We ran r2SCAN+rVV10 on Ir3Mn3Mo3Si2Ge (space group Imm2) (remark: doubtful) and found that its electronic density of states near the Fermi level (within about 0.4 eV) is 0.310 states/eV per atom, its spin polarization near the Fermi level is 56.02 %, its maximum site-projected spin moment is 3.119 μB and its formation energy referenced to the F-43m phases of MoMnIrSi and MoMnIrGe is 0.858 meV/atom.
We ran hybrid DFT (HSE06) on Cu4CdCaO6 (space group Pmm2) and found that its electronic density of states near the Fermi level (within about 0.4 eV) is 0.202 states/eV per atom.
We ran PBEsol+SOC on Cr2Ba3S6 (space group I4/mmm) and found that its electronic density of states near the Fermi level (within about 0.4 eV) is 0.353 states/eV per atom, its maximum site-projected spin moment is 2.783 μB and its largest orbital moment magnitude on any atom is 0.030 μB.
When Cd3SnSe4 (space group Pm-3m) is calculated with DFT (r2SCAN), the electronic density of states near the Fermi level (within about 0.4 eV) is 0.145 states/eV per atom, the modulus of rigidity (Hill average) is 31.52 GPa, the Hill Young's modulus E_H is 81.60 GPa, the highest Γ-point phonon frequency of the simulation cell is 150.7 1/cm, the formation energy referenced to the Fm-3m phases of CdSe and SnSe is 1.992 meV/atom and the ν (Hill average) is 0.294.
When CoTiGe (space group P-6m2) is calculated with DFT (r2SCAN), the electronic density of states near the Fermi level (within about 0.4 eV) is 0.581 states/eV per atom, the spin polarization near the Fermi level is 7.13 %, the highest Γ-point phonon frequency of the simulation cell is 311.4 1/cm and the maximum site-projected spin moment is 0.873 μB.
We ran HSE03 on CuAu5Ga2 (space group I4/mmm) and found that its electronic density of states near the Fermi level (within about 0.4 eV) is 0.254 states/eV per atom.
When Hf2TaVS4Se4 (space group C2/m) is calculated with DFT (LDA), the electronic density of states near the Fermi level (within about 0.4 eV) is 0.418 states/eV per atom, the spin polarization near the Fermi level is 52.71 % and the maximum site-projected spin moment is 1.647 μB.
When Al3Ni4Pt2Ge3 (space group I4/mmm) is calculated with MS-B86bl, the electronic density of states near the Fermi level (within about 0.4 eV) is 0.381 states/eV per atom.
We ran BEEF-vdW on Sn4Se3S3 (space group P2/m) and found that its electronic density of states near the Fermi level (within about 0.4 eV) is 0.480 states/eV per atom, its modulus of rigidity (Hill average) is 8.95 GPa, its Hill Young's modulus E_H is 22.96 GPa, its highest Γ-point phonon frequency of the simulation cell is 247.4 1/cm, its formation energy referenced to the R-3m phases of Sn2Se3 and Sn2S3 is 6.695 meV/atom and its ν (Hill average) is 0.282.
When LuPtSi (space group Pnma) is calculated with DFT-PBEsol, the electronic density of states near the Fermi level (within about 0.4 eV) is 0.382 states/eV per atom, the modulus of rigidity (Hill average) is 71.15 GPa, the Hill Young's modulus E_H is 185.1 GPa, the ν (Hill average) is 0.301, the polycrystalline P-wave velocity is 4.442 km s⁻¹ and the transverse acoustic velocity v_T in polycrystalline form is 2.371 km s⁻¹.
When CrIrO4 (space group Cmmm) is calculated with PBEsol+SOC, the electronic density of states near the Fermi level (within about 0.4 eV) is 0.374 states/eV per atom, the maximum site-projected spin moment is 2.112 μB and the largest orbital moment magnitude on any atom is 0.048 μB.
We ran vdW-DF on VW3 (space group Fm-3m) and found that its electronic density of states near the Fermi level (within about 0.4 eV) is 0.461 states/eV per atom.
When FeSc (space group Pm-3m) is calculated with WC, the electronic density of states near the Fermi level (within about 0.4 eV) is 1.437 states/eV per atom, the spin polarization near the Fermi level is -61.34 % and the maximum site-projected spin moment is 0.926 μB.
We ran DFT (LDA) on Cu3AsS4 (space group Pmn21) (+1% biaxial strain in the (100) plane) and found that its electronic density of states near the Fermi level (within about 0.4 eV) is 0.192 states/eV per atom.
We ran rev-vdW-DF2 on Re2S2TeSe (space group Imm2) and found that its electronic density of states near the Fermi level (within about 0.4 eV) is 0.157 states/eV per atom, its highest Γ-point phonon frequency of the simulation cell is 449.3 1/cm and its formation energy referenced to the F-43m phases of ReSTe and ReSSe is 7.67 meV/atom.
We ran DFT (r2SCAN) on Cu6PtIrRh4 (space group Cm) and found that its electronic density of states near the Fermi level (within about 0.4 eV) is 1.045 states/eV per atom and its highest Γ-point phonon frequency of the simulation cell is 253.4 1/cm.